Simulation summary

Formula	Space group	System	Functional	Remark	Result
P6_3mc AlN with a substitutional Si_Al concentration of 6.7×10²⁰ cm⁻³ (1.39% of Al sites)	-	neutral dopant superlattice, lattice fixed at the undoped r2SCAN value, Cs site, without SOC	TASK on r2SCAN geometries	not checked against measurements; another form is close in energy, and other methods may prefer it; one dopant per cell can't show mixed charge states	number of free carriers per dopant atom in the host bands 0.00
ordered Hf0.5Zr0.5O2	No. 7	Y–vacancy defect pair (Y_Zr–V_O), polar orthorhombic phase, Hf and Zr in alternate (001) planes, charge 0, spin 1/2, on the O site with 1 Hf and 2 Zr at a mean 2.11 Å, about C1 symmetry, nucleus: O with 2 Zr at 2.10 to 2.36 Å and 2 Hf at 2.17 to 2.20 Å, 2.2 Å from the atom with the most spin	PBEsol on HSE06 geometries	the sign means little, as η is near 1	¹⁷O NQCC -0.86 MHz
a-Al2O3-coated a-InGaZn4O7	-	Zn atom (bonded to 3 O at 2.00 to 2.05 Å and 1 Zn at 2.78 Å; 1.7 Å from the defect's centre; 1.4 Å into the amorphous InGaZn4O7 from the interface) at an O vacancy (charge 0; 2.2 Å into the amorphous InGaZn4O7 from the interface) in a stack	r2SCAN ΔSCF on HSE06 geometries	atoms' shifts narrowly missed their lab check; one small model of the interface	Zn 2p core-level shift with respect to the mean binding energy in the interior of a-InGaZn4O7 without the defect 0.42 eV
amorphous Ga-Zn-O with Ga:Zn = 2:1	-	O atom (bonded to 1 Ga and 2 Zn at 1.81 to 1.95 Å), no defects, quench #7	HSE06 on r2SCAN geometries	such values missed their lab check; a learned potential made the glass; the sign means little, as η is near 1	¹⁷O C_Q -4.03 MHz
Ni2Al3	P-3m1	Sb on Al's site, the lowest of the inequivalent sites	r²SCAN	-	net Bader charge of antimony -0.36 e; Sb site moment, m(Sb) 0 Bohr magnetons; relaxation volume ΔV_rel 6.4 Å³; shortest antimony-nickel distance 2.45 angstrom; shortest antimony-aluminum distance 2.82 angstrom
amorphous InGaZnO4 (a-InGaZnO4)	-	O atom (bonded to 1 In, 1 Ga and 1 Zn; 2.73 Å from the defect) at an O vacancy holding one H (charge -1; as H on metal; the missing O was bonded to 1 In, 2 Ga and 1 Zn; nearest metals Ga at 1.5 Å, Zn at 1.7 Å, In at 2.4 Å, Ga at 2.5 Å and Ga at 2.9 Å)	HSE06 on r2SCAN geometries	such values missed their lab check; a learned potential made the glass; it may ionize in a larger cell; metals trap two of the electrons, and in HSE06 such forms are almost never as stable as charge +1	¹⁷O C_Q 5.47 MHz
pristine iridium (111) substrate	-	F atom (in F5W; bonded to W, and to Ir of the surface; one of 2 alike) of the adsorbed product of the step WF6 → WF5* + F*, adsorption density 0.98 nm⁻²	r2SCAN ΔSCF on r2SCAN+rVV10 geometries	not checked against measurements; the product may have lower forms	F 1s binding energy shift relative to F bonded to W in gas-phase WF6 (work function of the adsorbate-free surface added) -3.92 eV; F 1s BE shift, initial-state part (adsorbate-free surface WF added, reference: F bonded to W in gas-phase WF6) -0.96 eV; F 1s BE shift due to final-state effects, referenced to F bound to W in WF6 vapor (WF of the adsorbate-free surface added to the BE) -2.96 eV
gaseous (CF3)2C=CH2	-	name: hexafluoroisobutene	binary-encounter-Bethe (BEB) theory on G0W0 levels//ωB97X-D3(BJ)	this method missed its lab check	peak value of the total electron ionisation cross-section Q_ion 13.7 Å²
otherwise clean GaP(110)	-	reaction AsH2C(CH3)3(g) + CH3* → AsHC(CH3)3* + CH4(g) (exchange with a surface group; the molecule's H atom bonds to the surface group's C atom, and the rest of the molecule stays on the surface) at a surface Ga atom, an adjacent phosphorus terminated by hydrogen, lateral cell area 1.25 nm²	HSE06-D3(BJ)//r2SCAN+rVV10	its k-points omit Γ, so the gap may be too wide	position of the reacted slab's lowest empty electronic state relative to E_vac after release of any product gas -3.49 eV
the reaction 1/2 [Cu(Me-amd)]2(g) + Al(CH3)3(g) → Cu(s) + Al(Me-amd)(CH3)2(g) + CH3(g)	-	Me-amd: N,N'-dimethylacetamidinate	rev-vdW-DF2	this method missed its lab check, putting depositions too far uphill	ΔE_rxn (electronic) -0.20 eV; reaction free energy at 200 °C with each gas at 1 bar -0.65 eV; reaction free energy at 300 °C with each gas at 1 bar -0.73 eV; reaction free energy at 400 °C with each gas at 1 bar -0.80 eV
third transition state in the aqueous oxidation of the Ge-Si bond of Ge(SiH3)(OH)2-SiH3 (a cluster model of SiGe) by HO2⁻	-	2 further explicit waters, etchant at 1 mol/L, multistep oxidation; at this point: Ge-O forms and O-O breaks	B3LYP-D4/C-PCM	-	length of the Ge–Si bond to the leaving group 2.826 angstrom; magnitude of the imaginary vibrational frequency 246 cm⁻¹; Ge-O distance (forming bond) 2.593 angstrom; entering group–reaction centre–leaving group angle 37 °
ferroelectric Pca2_1 HfO2(001) film sandwiched between Ti-terminated TiN(111) electrodes under short-circuit conditions	-	8 cation planes thick, rock-salt TiN strained to fit the film, abrupt single-domain model, polarization counted from cubic fluorite, with 1 O removed for each outermost cation at its top interface, polarized away from the top interface	TASK on r2SCAN+rVV10 geometries	not checked against measurements	out-of-plane electric field E_film (negative if opposed to the polarization P) -0.5 MV/cm
the reaction Si2H6* → SiH3SiH2* + H* on Si-terminated C54-TiSi2(111) precovered with 10.3 CH3 per nm²	-	1.36 nm² cell	harmonic transition-state theory on r2SCAN+rVV10//rev-vdW-DF2	the same calculation in rev-vdW-DF2 missed its lab check on clean surfaces' barriers; the surface itself rearranges; the layer rearranges into a lower form than its reference; an adsorbed state may be short-lived; the layer has a lower arrangement that the search missed; counts from the reactant's rearranged layer; may include a further rebuilding of the surface; the barrier may be too low, as DFT didn't follow the whole path	200 °C forward rate constant, log10(k/s⁻¹) -14.2; 300 °C forward rate constant, log10(k/s⁻¹) -9.7; 400 °C forward rate constant, log10(k/s⁻¹) -6.5
orthorhombic antipolar Hf0.5Zr0.5O2 (space group No. 61, Pbca) containing lanthanum on 12.5% of its cation sites and charge-balancing oxygen vacancies on 3.12% of its O sites	-	εxx = εyy = 0% referred to the polar phase's (001) plane, this phase's own lowest-energy orientation, one SQS realization, Hf14Zr14La4O62	r2SCAN+rVV10	-	cell volume per cation 34.80 Å³; mean of the two in-plane normal stresses (positive in tension) 1.1 GPa
Al2Pt	No. 225	interstitial O (O_i), one host Pt atom pushed out of its lattice position	RPBE + defect scattering theory	not checked against measurements; less reliable, as a host atom has left its site; another form has nearly the same energy	dρ_0/dc (c → 0) 17.3 μΩ cm per at.%
reaction Ru(hfac)2(CO)2(g) + 11 Zn(C2H5)2(g) → Ru(s) + 11 Zn(g) + 25 C2H4(g) + 6 CO(g) + 12 HF(g)	-	hfac: hexafluoroacetylacetonate	rev-vdW-DF2	this method missed its lab check, putting depositions too far uphill	ΔE_rxn (electronic) 23.21 eV; reaction free energy at 200 °C with each gas at 1 bar -6.79 eV; reaction free energy at 300 °C with each gas at 1 bar -12.57 eV; reaction free energy at 400 °C with each gas at 1 bar -18.30 eV
CoCl2* → CoCl* + Cl* on Co/Si-terminated CoSi(100) with 3.4 preadsorbed N(CH3)2 per nm²	-	1.17 nm² surface supercell	rev-vdW-DF2	-	Co-Cl bond length in the transition state (breaking bond) 2.82 angstrom; ν_imag of the transition state (magnitude, slab frozen) 83 cm⁻¹; net atomic Bader charges summed over the adsorbate in the transition state -1.15 e; zero-point vibrational energy correction to the forward reaction barrier -0.02 eV
the aqueous cleavage of the Si-O bond of Si(OH)3-OAs(OH)2 (a cluster model of arsenic-doped oxide) by HF2⁻ with NH4⁺	-	3 further explicit waters, etchant at 1 mol/L, its parts already together, associative path	r2SCAN-D4/SMD//B3LYP-D4	this method missed its lab check	G(reactant complex) − G(separated reactants) at 25 °C 2.8 kJ mol⁻¹; activation free energy from the separated reactants to the first transition state (Si–F bond formation) at 25 °C 30.8 kJ mol⁻¹; G(first intermediate, adduct) − G(separated reactants) at 25 °C 15.7 kJ mol⁻¹; Gibbs energy ΔG of transition state 2 (transfer of hydrogen) relative to the infinitely separated reactants at 25 °C 24.7 kJ mol⁻¹; G_rel of intermediate 2 (adduct, 25 °C, reference: reactants at infinite separation) 28.4 kJ mol⁻¹; product-complex free energy at 25 °C, referenced to the free reactants -12.1 kJ mol⁻¹
wurtzite GaN	P63mc	Cd on Ga's site next to Fe on Ga's site, charge 0, spin 2, about C1 symmetry, nucleus: Ga with 4 N at 1.93 to 1.99 Å, 3.17 Å from the atom with the most spin	HSE06	-	⁶⁹Ga quadrupolar coupling constant CQ 14.5 MHz; electric field gradient asymmetry parameter 0.17; Voronoi spin population of the atom 0.004 electrons; integrated s spin density inside the atomic PAW sphere 0.003 electrons; PAW-sphere p spin population of the atom 0.002 electrons; integrated d spin density inside the atomic PAW sphere -0.001 electrons
shorted metal-ferroelectric-metal structure of Pca2_1 HfO2(111) with Ru(0001) as top and bottom electrodes	-	6 cation planes thick, hcp Ru strained to fit the film, abrupt single-domain model, polarization counted from cubic fluorite, with 1 O added for each outermost cation at its top interface, polarized away from the top interface	RPBE on r2SCAN+rVV10 geometries	not checked against measurements	n-type Schottky barrier shift at the top interface with respect to the stoichiometric case 0.77 eV
Al on Hf's site near the interface of amorphous HfO2 on amorphous Al2O3	-	2.2 Å into the amorphous HfO2 from interface 2, at a site bonded to 6 O	TASK	one site in one model; shallow levels aren't counted	stable defect charge at EF − EV = 0, with EV that of a-HfO2 1 e; equilibrium charge state at EF = EC in a-HfO2 -1 e
amorphous In-Zn oxide (In:Zn = 1:2)	-	O atom (bonded to 2 In and 2 Zn; 2.43 Å from the defect) at interstitial H (charge -1; as H on metal; nearest metals Zn at 1.6 Å, In at 1.8 Å, Zn at 2.4 Å, Zn at 2.9 Å and Zn at 3.1 Å)	r²SCAN	not checked against measurements; a learned potential made the glass; usually not the lowest form at this charge; without the cell's charged background, about 0.2 eV higher per unit of positive charge; with the core hole its sign may differ	O 1s BE shift (initial state only) vs. mean O BE of the defect-free film -0.04 eV; initial-state O 1s core-level binding energy shift relative to the same atom in the defect-free structure -0.34 eV
wurtzite ZnO	P63mc	Mn on Zn's site, charge +1, 4 unpaired electrons	r²SCAN	-	distance of the manganese atom from its nominal lattice position 0.05 angstrom
gaseous ReH2	-	name: rhenium dihydride	G0W0@ωB97X-D3(BJ)//ωB97X-D3(BJ)	not checked against measurements; a ground state's spin is unsure	binding energy of occupied level 1, counted from the highest, with levels of like energy grouped 8.8 eV; binding energy of occupied level 2, counted from the highest, with levels of like energy grouped 9.9 eV; binding energy of occupied level 3, counted from the highest, with levels of like energy grouped 10.4 eV; binding energy of occupied level 4, counted from the highest, with levels of like energy grouped 10.6 eV; binding energy of occupied level 5, counted from the highest, with levels of like energy grouped 11.1 eV; binding energy of occupied level 6, counted from the highest, with levels of like energy grouped 11.3 eV